[DFT-PBEsol] Mg₂Pd₃Sn (P3̄m1), (112̄0) surface, 11.3 Å film: work function = 4.32 eV
[DFT-PBEsol] tetragonal Heusler MnRh₂Sb, (100) surface, 6.1 Å film: work function = 4.48 eV
[SOGGA] HfRhCuZn (F4̄3m), (110) surface, 10.9 Å film: work function = 4.23 eV
[DFT-HSE06] ScHfN2 (R-3m), (11-20) surface, 7.9 Å film: work function = 2.46 eV
[DFT-PBEsol] NbCoP (P-62m), (10-10) surface, 20.8 Å film: work function = 3.88 eV
[DFT-r2SCAN] Ti₈Zn (I4/mmm), (001) surface, 5.9 Å film: work function = 3.84 eV
[HSEsol] ZnNbF6 (P312), (11-20) surface, 7.5 Å film: work function = 5.31 eV
[DFT-PBEsol] Mg5Sc3 (I4/mmm), (100) surface, 5.0 Å film: work function = 3.48 eV
[r2SCAN+rVV10] BaMnCoP2 (I-4m2), (100) surface, 5.7 Å film (remark: doubtful): work function = 3.46 eV
[DFT-r2SCAN] Pt2Pd2Ni5 (C2/m), (100) surface, 10.4 Å film: work function = 4.61 eV
[r2SCAN+SOC] Pt₂Cu₃ (P4₂/m), (001) surface, 7.6 Å film: work function = 5.15 eV
[optB88-vdW] HfTaAu (P4/nmm), (100) surface, 6.9 Å film: work function = 4.09 eV
[r2SCAN+D3(BJ)-ATM] HfVS2Se2 (Cm), sheet, 1 layer (remark: doubtful): work function = 5.99 eV
[DFT-r2SCAN] Sr₅AgZn₄ (P4/mmm), (101) surface, 11.2 Å film: work function = 3.01 eV
[mBEEF] TaPd₂Zn (P4/mmm), (110) surface, 4.0 Å film: work function = 4.41 eV
[DFT-r2SCAN] Mg₂La₈In (C2/m), (001) surface, 15.2 Å film: work function = 2.98 eV